Calculated properties

According to r2SCAN-D4/SMD//B3LYP-D4, the aqueous oxidation of the Si-Si bond of SiH-Si under the dimer of a nine-atom cage cut from Si(100) and capped with H (a cluster model of silicon) by H2O2 (microsolvated by 3 additional waters, etchant at 1 mol L⁻¹, alternative to the lowest-energy path found, oxidation in a single step) (remark: this method missed its lab check) has a free energy of activation ΔG_act (25 °C, max. rise from reactants or any prior minimum) of 78.0 kJ/mol.

At the ωB97M-V/SMD//B3LYP-D4 level, the aqueous cleavage of the Si-P bond of SiH2(OH)-PH2 (a cluster model of phosphorus-doped silicon) by F⁻ (associative attack at 1 molar etchant, with 3 more water molecules included explicitly) (remark: this method missed its lab check) shows a free energy of activation ΔG_act (25 °C, max. rise from reactants or any prior minimum) of 41.4 kJ/mol, a log10 k (Eyring, per bond, k in s⁻¹, 25 °C, 1 M etchant) of 5.5 and a dilute-limit log k at 25 °C (k = second-order Eyring rate constant per bond in M⁻¹ s⁻¹) of 5.5.

At the ωB97M-V/SMD//B3LYP-D4 level, Si–N bond cleavage by aqueous HF2⁻ in the silicon nitride cluster model Si(NH2)2F-NHSiH3 (1 further explicit water, etchant at 1 mol/L, associative path) (remark: this method missed its lab check; probably overstates the barrier, as another protonated group would leave first; with so few waters the separated reactants lie too high, so the etchant seems too reactive; ωB97M-V's Si-N barriers are far below those from measured etch rates) shows a free energy of activation ΔG_act (25 °C, max. rise from reactants or any prior minimum) of 47.8 kJ/mol and a log10 k (Eyring, per bond, k in s⁻¹, 25 °C, 1 M etchant) of 4.4.

According to r2SCAN-D4/SMD//B3LYP-D4, Si–Si bond cleavage in the SiGe cluster model SiH(GeH3)2-SiH3 by F⁻ in aqueous solution (associative attack at 1 molar etchant, with 3 more water molecules included explicitly) (remark: this method missed its lab check) has a free energy of activation ΔG_act (25 °C, max. rise from reactants or any prior minimum) of 112.6 kJ/mol and a log10 k (Eyring, per bond, k in s⁻¹, 25 °C, 1 M etchant) of -6.9.

According to ωB97M-V/SMD//B3LYP-D4, the aqueous cleavage of the Ga-O bond of Ga(OH)2(H2O)-OSi(OH)3 (a cluster model of a silicate of Ga) by acid hydrolysis with H3O⁺ (3 additional explicit water molecules, 1 M etchant, hydrolysis) (remark: this method missed its lab check; the metal has fewer neighbors than in many solids, so may react far more easily than its film; the metal may hold too few waters; ωB97M-V's barriers on metals are below measured ones; forms with a further bridge, which can be much lower, were left out) has a free energy of activation ΔG_act (25 °C, max. rise from reactants or any prior minimum) of 30.8 kJ/mol and a log10 k (Eyring, per bond, k in s⁻¹, 25 °C, 1 M etchant) of 7.4.

At the PBE0-D3(BJ)/SMD//B3LYP-D4 level, the H2SO5-induced oxidation in water of the Ge–Si linkage in a GeH2(SiH3)–SiH3 cluster representing SiGe (3 extra explicit H2O, preassociated etchant at 1 mol/L, concerted oxidation) (remark: this method missed its lab check; ωB97M-V's barriers for Ge and SiGe are far above those from measured etch rates) shows a free energy of activation ΔG_act (25 °C, max. rise from reactants or any prior minimum) of 108.9 kJ/mol and a log10 of the pseudo-first-order Eyring rate constant per bond in s⁻¹ at 25 °C and 1 mol/L preassociated etchant of -6.3.

According to r2SCAN-D4/SMD//B3LYP-D4, Si–N bond cleavage by aqueous HF2⁻ in the silicon nitride cluster model Si(OH)3-N(SiH3)2 (with 3 extra explicit water molecules and 1 M etchant, via an associative route other than the lowest route identified) (remark: this method missed its lab check; ωB97M-V's Si-N barriers are far below those from measured etch rates) has a free energy of activation ΔG_act (25 °C, max. rise from reactants or any prior minimum) of 65.0 kJ/mol.

At the ωB97M-V/SMD//B3LYP-D4 level, OH⁻ attack in water that cleaves the Si–O bond of Si(OH)3-OGe(OH)3 (a molecular model of SiGe oxide) (associative attack at 1 molar etchant, with 3 more water molecules included explicitly) (remark: this method missed its lab check) shows a free energy of activation ΔG_act (25 °C, max. rise from reactants or any prior minimum) of 48.3 kJ/mol, a log10 k (Eyring, per bond, k in s⁻¹, 25 °C, 1 M etchant) of 4.3 and a dilute-limit log k at 25 °C (k = second-order Eyring rate constant per bond in M⁻¹ s⁻¹) of 8.8.

According to ωB97M-V/C-PCM//B3LYP-D4, H3O⁺-assisted Si–O bond cleavage by HF in the low-k organosilicate cluster model Si(CH3)2F-OSiH3 in aqueous solution (3 extra explicit H2O, [preassociated etchant] = 1 M, direct route, no adduct) (remark: this method missed its lab check; a lower path may exist) has a free energy of activation ΔG_act (25 °C, max. rise from reactants or any prior minimum) of 100.4 kJ/mol and a log10 of the pseudo-first-order Eyring rate constant per bond in s⁻¹ at 25 °C and 1 mol/L preassociated etchant of -4.8.

At the PBE0-D3(BJ)/SMD//B3LYP-D4 level, the reaction GeF3-GeH3 + H2O (Ge-Ge cleavage, aqueous, Ge cluster model) (3 further explicit waters, in pure water, a second alternative to the lowest path found, associative path) (remark: this method missed its lab check; rough, as a constrained structure stands in for a saddle; ωB97M-V's barriers for Ge and SiGe are far above those from measured etch rates) shows a free energy of activation ΔG_act (25 °C, max. rise from reactants or any prior minimum) of 191.5 kJ/mol.

According to LC-ωPBE-D3(BJ)/SMD//B3LYP-D4, the aqueous cleavage of the Si-O bond of Si(OH)2F-OSi(OH)3 (a cluster model of SiO2) by water (helped by acetic acid) (with 3 extra explicit water molecules and 1 M etchant, via an associative route other than the lowest route identified) (remark: this method missed its lab check) has a free energy of activation ΔG_act (25 °C, max. rise from reactants or any prior minimum) of 59.3 kJ/mol.

According to r2SCAN-D4/SMD//B3LYP-D4, the aqueous cleavage of the Si-Si bond of Si(SiH3)2(OH)-SiH3 (a cluster model of silicon) by OH⁻ with N(CH3)4⁺ (3 further explicit waters, etchant at 1 mol/L, its parts already together, associative path) (remark: this method missed its lab check) has a free energy of activation ΔG_act (25 °C, max. rise from reactants or any prior minimum) of 54.2 kJ/mol and a log10 of the pseudo-first-order Eyring rate constant per bond in s⁻¹ at 25 °C and 1 mol/L preassociated etchant of 3.3.

According to LC-ωPBE-D3(BJ)/SMD//B3LYP-D4, the H2O2-induced oxidation in water of the Ga–N linkage in a Ga(OH)2(H2O)–NH2 cluster representing GaN (explicit solvation by 3 extra waters, 1 molar etchant, oxidation in more than one elementary step) (remark: this method missed its lab check; the metal has fewer neighbors than in many solids, so may react far more easily than its film; the metal may hold too few waters; ωB97M-V's barriers on metals are below measured ones) has a free energy of activation ΔG_act (25 °C, max. rise from reactants or any prior minimum) of 188.4 kJ/mol and a log10 k (Eyring, per bond, k in s⁻¹, 25 °C, 1 M etchant) of -20.2.

According to LC-ωPBE-D3(BJ)/SMD//B3LYP-D4, the aqueous reaction of H3PO4 with Ti(OH)3-NHTi(OH)3 (a model cluster for the oxidised surface of titanium nitride) that breaks the Ti–N bond (3 extra explicit H2O, [etchant] = 1 M, incoming ligand coordinates to the metal first) (remark: this method missed its lab check; the metal has fewer neighbors than in many solids, so may react far more easily than its film; the metal may hold too few waters; ωB97M-V's barriers on metals are below measured ones; forms with a further bridge, which can be much lower, were left out) has a free energy of activation ΔG_act (25 °C, max. rise from reactants or any prior minimum) of 42.6 kJ/mol and a log10 k (Eyring, per bond, k in s⁻¹, 25 °C, 1 M etchant) of 5.3.

According to LC-ωPBE-D3(BJ)/SMD//B3LYP-D4, the Br2-induced oxidation in water of the Ga–P linkage in a GaCl2(H2O)–PH2 cluster representing GaP (explicit solvation by 3 extra waters, 1 molar etchant, oxidation in more than one elementary step) (remark: this method missed its lab check; the metal has fewer neighbors than in many solids, so may react far more easily than its film; the metal may hold too few waters; ωB97M-V's barriers on metals are below measured ones) has a free energy of activation ΔG_act (25 °C, max. rise from reactants or any prior minimum) of 38.1 kJ/mol and a log10 k (Eyring, per bond, k in s⁻¹, 25 °C, 1 M etchant) of 6.1.

At the PBE0-D3(BJ)/SMD//B3LYP-D4 level, Si–O bond cleavage by aqueous OH⁻ in the low-k organosilicate cluster model Si(OSiH3)(CH3)2-OSiH3 (associative attack at 1 molar etchant, with 3 more water molecules included explicitly) (remark: this method missed its lab check) shows a free energy of activation ΔG_act (25 °C, max. rise from reactants or any prior minimum) of 70.9 kJ/mol and a log10 k (Eyring, per bond, k in s⁻¹, 25 °C, 1 M etchant) of 0.4.